Computed values

Crystal & Space group & Functional & Absorption cross section per unit volume of a small sphere in water from 400 to 700 nm [μm²/μm³] & Absorption cross section per unit volume of a small sphere in water from 700 to 1350 nm [μm²/μm³] \\
\hline
Sc₂IrPd₃Sn₄ & P-4m2 & DFT-r2SCAN & 19 & 4.7 \\
TaMnRu2 & P4/mmm & DFT-r2SCAN & 6.5 & 4.0 \\
YScSbSe & R3m & r2SCAN+rVV10 & 16 & 6.1 \\
Sr₃Mg₄In₄ & Immm & DFT-r2SCAN & 16 & 6.4 \\